Q: What does DFT-PBEsol give for Sn2LaKO6 (space group P4/mmm, #123) ((001)-plane biaxial strain: +2.4%)?
A: The E_strained − E_unstrained is 14.21 meV per atom and the mean biaxial stress (tension positive) is 6.828 GPa.

Task: estimate the PET-MAD-S 1.6 (machine-learned potential) result for W3VCN3 (space group P3m1, #156) (shear strain of +1.5% between the [11-20] and [1-100] directions).
Answer: E_strained − E_unstrained 0.985 meV per atom and shear stress σs 2.371 GPa

Task: estimate the PET-OMat-S (machine-learned potential) result for NbTaK2O6 (space group P4/mmm, #123) (shear strain of +4.5% between the [110] and [001] directions).
Answer: E_strained − E_unstrained 7.677 meV per atom and shear stress σs 4.160 GPa

Task: estimate the DFT-PBE result for Sn3SiGe2 (space group Imm2, #44) ((001)-plane biaxial strain: +2%, cell clamped out of plane).
Answer: E_strained − E_unstrained 7.580 meV per atom and mean biaxial stress (tension positive) 1.976 GPa

Q: What does CHGNet 0.3.0+D3(BJ) (machine-learned potential) give for LuLiCs2Cl6 (space group R-3m, #166) (+2.4% [11-20] uniaxial strain)?
A: The E_strained − E_unstrained is 1.130 meV per atom and the σ (uniaxial, tension positive) is 0.521 GPa.

Task: estimate the PET-OMat-S (machine-learned potential) result for akimotoite (MgSiO3) (space group R-3) (-1.5% biaxial strain in the (0001) plane).
Answer: E_strained − E_unstrained 6.870 meV per atom and mean biaxial stress (tension positive) -8.262 GPa

Q: What does SevenNet-0 (machine-learned potential) give for V2Hf2Si3Ge (space group Pm, #6) ((001)-plane biaxial strain: +2.4%)?
A: The E_strained − E_unstrained is 4.389 meV per atom and the mean biaxial stress (tension positive) is 1.587 GPa.

Task: estimate the PET-OMat-S (machine-learned potential) result for Pt2Al9 (space group P21/c) (+2.25% biaxial strain in the (001) plane).
Answer: E_strained − E_unstrained 10.12 meV per atom and mean biaxial stress (tension positive) 4.181 GPa

Task: estimate the DFT-PBEsol result for matlockite PbFCl ((100)-plane biaxial strain: -3%).
Answer: E_strained − E_unstrained 9.204 meV per atom and mean biaxial stress (tension positive) -2.570 GPa

Q: What does SevenNet-l3i5 (machine-learned potential) give for B2 FeCo ((001)-plane biaxial strain: -2%)?
A: The E_strained − E_unstrained is 0.058 meV per atom and the mean biaxial stress (tension positive) is 0.166 GPa.

Task: estimate the SevenNet-l3i5 (machine-learned potential) result for InAl3N4 (space group I4/mmm, #139) (+2.4% [001] uniaxial strain).
Answer: E_strained − E_unstrained 3.880 meV per atom and σ (uniaxial, tension positive) 5.127 GPa

Task: estimate the MACE-MPA-0 (machine-learned potential) result for IrMn3 (space group P63/mmc, #194) (shear strain of +1.8% between the [1-100] and [0001] directions).
Answer: E_strained − E_unstrained 0.971 meV per atom and shear stress σs 1.459 GPa

Q: What does PET-OMAD-S (machine-learned potential) give for ZnMgO2 (space group I41/amd, #141) (uniaxially strained by +1% along [100], zero transverse strain)?
A: The E_strained − E_unstrained is 0.783 meV per atom and the σ (uniaxial, tension positive) is 2.553 GPa.

Task: estimate the DFT-PBEsol result for Sn8CuAu (space group C222, #21) (uniaxially strained by +2% along [100], zero transverse strain).
Answer: E_strained − E_unstrained 2.852 meV per atom and σ (uniaxial, tension positive) 1.865 GPa

Q: What does r2SCAN+D3(BJ) give for H2CdO2 (space group P-3m1) (+0.5% biaxial strain in the (0001) plane)?
A: The E_strained − E_unstrained is 0.139 meV per atom and the mean biaxial stress (tension positive) is 0.767 GPa.

Task: estimate the DFT-r2SCAN result for hafnium orthosilicate (space group P2, #3) (-2.25% [010] uniaxial strain).
Answer: E_strained − E_unstrained 1.750 meV per atom and σ (uniaxial, tension positive) -1.248 GPa

Q: What does DFT-r2SCAN give for GaInAs2 (space group Aem2, #39) (-0.5% [001] uniaxial strain)?
A: The E_strained − E_unstrained is 0.139 meV per atom and the σ (uniaxial, tension positive) is -0.324 GPa.

Q: What does DFT-PBE give for aluminium nitride (space group F-43m, #216) (+2% [001] uniaxial strain)?
A: The E_strained − E_unstrained is 2.447 meV per atom and the σ (uniaxial, tension positive) is 3.848 GPa.

Task: estimate the PET-OMat-S (machine-learned potential) result for MnP-type iron(III) phosphide (shear strain of +4.5% between the [100] and [001] directions).
Answer: E_strained − E_unstrained 10.27 meV per atom and shear stress σs 6.431 GPa

Q: What does PET-MAD-S 1.6 (machine-learned potential) give for Zr2Mo2C3Si (space group P63mc) (-3% uniaxial strain along [0001])?
A: The E_strained − E_unstrained is 7.249 meV per atom and the σ (uniaxial, tension positive) is -6.110 GPa.

Task: estimate the PET-MAD-S 1.6 (machine-learned potential) result for a sheet of PbGeS2Se2 (+2.4% biaxial strain in its plane).
Answer: E_strained − E_unstrained 11.74 meV per atom and avg. in-plane σ2D (tension > 0) 1.870 N/m

Task: estimate the MEAM (force field) result for face-centered cubic cobalt metal ((110)-plane biaxial strain: +1%).
Answer: E_strained − E_unstrained 2.399 meV per atom and mean biaxial stress (tension positive) 3.441 GPa

Task: estimate the PET-OMat-S (machine-learned potential) result for AuCaAs (space group P63/mmc, #194) ((10-10)-plane biaxial strain: +2%).
Answer: E_strained − E_unstrained 5.090 meV per atom and mean biaxial stress (tension positive) 1.699 GPa

Q: What does PET-MAD-S 1.6+D3(BJ) (machine-learned potential) give for MoW3S8 (space group Imm2, #44) (-2% [100] uniaxial strain)?
A: The E_strained − E_unstrained is 5.401 meV per atom and the σ (uniaxial, tension positive) is -4.890 GPa.

Q: What does optB88-vdW give for Ge3Br2I4 (space group P-3m1) (+2% biaxial strain in the (0001) plane)?
A: The E_strained − E_unstrained is 3.685 meV per atom and the mean biaxial stress (tension positive) is 0.810 GPa.

Q: What does LDA+U give for Zn3MgO4 (space group Pm, #6) (shear strain of +1.5% between the [001] and [100] directions)?
A: The E_strained − E_unstrained is 0.333 meV per atom and the shear stress σs is 0.609 GPa.

Task: estimate the CHGNet 0.3.0 (machine-learned potential) result for Cd4Se3S (space group P-43m, #215) ((001)-plane biaxial strain: +1%, cell clamped out of plane).
Answer: E_strained − E_unstrained 1.751 meV per atom and mean biaxial stress (tension positive) 0.974 GPa

Task: estimate the PET-OMat-S (machine-learned potential) result for Al2MgCGe (space group P3m1, #156) (-2.4% [0001] uniaxial strain).
Answer: E_strained − E_unstrained 2.570 meV per atom and σ (uniaxial, tension positive) -2.280 GPa

Q: What does PBE+D3(BJ) give for In8TeSSe6 (space group Cm, #8) ((100)-plane biaxial strain: +0.8%)?
A: The E_strained − E_unstrained is 0.831 meV per atom and the mean biaxial stress (tension positive) is 0.556 GPa.

Task: estimate the DFT-PBEsol result for a 2D sheet of PtHfSSe3 (biaxial in-plane strain ε = +1%).
Answer: E_strained − E_unstrained 1.845 meV per atom and avg. in-plane σ2D (tension > 0) 0.841 N/m

Q: What does PET-OMat-S (machine-learned potential) give for Ni3CoB2 (space group Fmm2, #42) (+2% [001] uniaxial strain)?
A: The E_strained − E_unstrained is 3.325 meV per atom and the σ (uniaxial, tension positive) is 6.108 GPa.

Task: estimate the DFT-PBEsol result for a 2D sheet of BiAgCl4 (uniaxially strained by +4% along a shortest lattice vector, transverse dimensions unchanged).
Answer: E_strained − E_unstrained 5.447 meV per atom and in-plane uniaxial stress (+ tensile, − compressive) 0.995 N/m